Computed values

r2SCAN+rVV10 run on Tl2SnS3 (C2/m) finished: ⟨q_Bader⟩(Tl) = 0.62 e, ⟨q_Bader⟩(Sn) = 1.55 e, ⟨q_Bader⟩(S) = -0.93 e
DFT (r2SCAN) run on orthorhombic ErMnSn2 (Pbam, No. 55) finished: density of states at the Fermi level = 0.56 per eV per atom
DFT (r2SCAN) run on hexagonal BiZr4N2S (P-6m2, No. 187) finished: atomic volume = 17 A^3/atom
r2SCAN+U run on Y4MgMn3O12 (P-1) finished: calculated min. direct gap = 0.68 eV
DFT (r2SCAN) run on orthorhombic ZnPt2RhO6 (Cmmm, No. 65) finished: elastic constant C44 = 25.6 GPa, elastic constant C55 = 70.0 GPa, elastic constant C66 = 119 GPa
DFT (r2SCAN) run on tetragonal YIrPdSi2 (I-4m2, No. 119) finished: Si–Si nearest-neighbor distance = 2.37 Å, Ir–Si nearest-neighbor distance = 2.42 Å, Pd–Si nearest-neighbor distance = 2.42 Å, Y–Si nearest-neighbor distance = 3.12 Å
DFT (r2SCAN) run on rhombohedral Fr3(B12H12)Br (R-3m, No. 166) finished: valence-band separation Ev1 − Ev2 = 0.00 eV
DFT (r2SCAN) run on monoclinic RbLuP2O7 (P2_1/c, No. 14) finished: electron density-of-states effective mass = 0.52 mₑ, effective density of states in the conduction band at 300 K = 9.3e+18 cm⁻³, CB1–CB2 separation = 1.16 eV, mh* = 14 mₑ, density-of-states mass md* for holes = 8.9 mₑ, effective density of states at the valence band edge at 300 K = 6.6e+20 cm⁻³